Task: estimate the HSE06 result for orthorhombic Hf$_{2}$N$_{2}$S (space group Immm) (uniaxial [010] strain of -3.6%).
Answer: calculated minimum vertical band gap 3.316 eV

Q: What does MACE-MPA-0 (machine-learned potential) give for tetragonal Ti$_{2}$Pt$_{2}$NiCuAl$_{2}$ (space group P$\bar{4}$m2) (uniaxial ε_[001] = -3%, ε$_{⊥}$ = 0)?
A: The frequency of the lowest Γ-point optical mode (negative values denote imaginary frequencies) is -64.78 cm^-1.

Q: What does r2SCAN give for cubic CrIr$_{3}$ (space group Pm$\bar{3}$m) (uniaxial ε_[111] = +3%, ε$_{⊥}$ = 0)?
A: The frequency of the lowest Γ-point optical mode (negative values denote imaginary frequencies) is 112.0 cm^-1.

Q: What does vdW-DF-cx give for trigonal Sc$_{2}$S (space group P$\bar{3}$m1) (remark: without LO-TO splitting)?
A: The highest Γ-point phonon frequency is 346 cm^-1.

Q: What does HSE06 give for spinel cadmium indate (space group Fd$\bar{3}$m)?
A: The calculated band-gap energy is 2.54 eV.

Q: What does r2SCAN give for rhombohedral CdPb$_{3}$SeTe$_{3}$ (space group R3m)?
A: The density ρ is 7.831 g/cm3, the ⟨d$_{NN}$⟩ is 3.122 angstrom, the a is 4.479 angstrom, the unit cell dimension c is 43.78 angstrom and the average distance from the Cd site to its 6 nearest neighbors is 3.070 angstrom.

Task: estimate the r2SCAN result for tetragonal MgGa$_{2}$SiN$_{4}$ (space group I$\bar{4}$2m) (under biaxial strain of -3% in the (001) plane).
Answer: E(ε) − E(0) 16.19 meV atom⁻¹ and ⟨σ$_{∥}$⟩ (tension positive) -7.992 GPa

Q: What does r2SCAN give for monoclinic NaLi$_{2}$Lu$_{3}$S$_{6}$ (space group C2/m)?
A: The average distance between Li and its 6 nearest neighbours is 2.756 angstrom and the average distance between Na and its 6 nearest neighbours is 2.795 angstrom.

Q: What does vdW-DF2 give for hexagonal YPtAs (space group P$\bar{6}$m2) (remark: without LO-TO splitting)?
A: The highest Γ-point phonon frequency is 182 cm^-1.

Q: What does r2SCAN give for tetragonal LaPtGa$_{3}$ (space group I4mm)?
A: The c-axis resistivity scaling figure of merit (ρ$_{0λ}$) is 18.19 10⁻¹⁶ Ω m².

Task: estimate the vdW-DF-C09 result for tetragonal CHN (space group I4mm) (3 GPa).
Answer: frequency of the lowest Γ-point optical mode (negative values denote imaginary frequencies) 309.0 cm^-1

Q: What does PBEsol give for Ti2Nb4NiRu5 (space group I4/mmm) (remark: doubtful: the cell and its end members may not have kept one structure)?
A: The enthalpy of mixing ΔH$_{mix}$ from the P4/mmm end members TiNb$_{2}$Ru$_{3}$ and TiNb$_{2}$Ni$_{3}$ is -5.644 meV atom⁻¹.

Task: estimate the HSE06 result for monoclinic Ag$_{6}$CuNiIn$_{4}$ (space group Cm) (remark: doubtful).
Answer: density of electronic states g(E) within roughly 0.4 eV on either side of the Fermi level 0.246 states/eV per atom

Task: estimate the PBEsol result for rhombohedral CoAuAg$_{2}$ (space group R3m) (keeping the PtAuAg$_{2}$ lattice).
Answer: frequency of the lowest Γ-point optical mode (negative values denote imaginary frequencies) 40.37 cm^-1

Task: estimate the r2SCAN result for monoclinic strontium metavanadate (space group C2/m).
Answer: minimum distance from Sr to its nearest neighbors 2.456 angstrom and distance from strontium to the furthest atom in its first coordination sphere 2.481 angstrom

Task: estimate the vdW-DF-cx result for hexagonal Li$_{3}$Lu$_{3}$ZnAg$_{2}$ (space group P$\bar{6}$) (remark: doubtful: it includes the strain energy of another functional's geometry).
Answer: formation enthalpy -0.13 eV/atom